wurtzite AlN (P63mc, hexagonal), V_N–Be_Al, charge -1, spin 1/2, about Cs symmetry, nucleus: Be with 3 N at 1.71 to 1.72 Å, part of the defect, 3.39 Å from the atom with the most spin / HSE / A_iso(⁹Be): 0.34 MHz / ⁹Be anisotropic hyperfine parameter b (A∥ = a + 2b): -0.18 MHz / ⁹Be nuclear quadrupolar coupling constant CQ: 1.93 MHz / EFG asymmetry parameter η: 0.05 / N↑ − N↓ in the atom's Voronoi cell: 0.007 electrons / atomic p spin population ρp (PAW sphere): -0.001 electrons
4H-SiC(11-20) surface covered with nitrided SiO2, Si atom (bonded to 1 H at 1.48 Å, 1 N at 1.77 Å and 2 C at 1.91 to 1.92 Å; 3.4 Å from the defect's centre; 0.7 Å into the 4H-SiC from the interface) at interstitial H (charge +1; at the interface) in a stack / HSE06 ΔSCF (remark: atoms' shifts narrowly missed their lab check; one small model of the interface; the frozen core made Si's shifts 12% too large in test molecules) / Si 2p XPS peak shift toward higher binding energy relative to the mean line inside defect-free 4H-SiC: 0.99 eV
bare (010)-oriented β-Ga2O3 surface, C atom (bonded to 3 F and C; C-F 1.33 to 1.35 Å, C-C 1.55 Å) of intact adsorbed hexafluoroacetylacetone (enol), surface concentration Γ = 0.73 nm⁻² / HSE06 ΔSCF on r2SCAN+rVV10 geometries (remark: not checked against measurements; the surface is metastable, as it has a lower form; at best metastable, as a reacted form is lower; a bond of the surface opens) / C 1s core-level shift (CLS) referenced to C in gas-phase hfacH bound to 3 F and C with bond lengths to heavy atoms of 1.32, 1.34, 1.35 and 1.54 Å: -1.01 eV
HfO2 (Pca21, orthorhombic), Ti_Hf–F_O, charge -1, spin 1, on the O site with 3 Hf at a mean 2.10 Å, about C1 symmetry, nucleus: O with 3 Hf at 2.10 to 2.16 Å and 1 Ti at 2.16 Å, 2.16 Å from the atom with the most spin / PBEsol on HSE06 geometries (remark: the electron may be partly the host's own) / isotropic hyperfine interaction with the oxygen-17 nucleus: 2.56 MHz / ¹⁷O anisotropic hfi parameter (A∥ − a)/2: 0.74 MHz / electric quadrupole interaction constant eQV_zz/h of O-17: -1.16 MHz / N↑ − N↓ in the atom's Voronoi cell: 0.034 electrons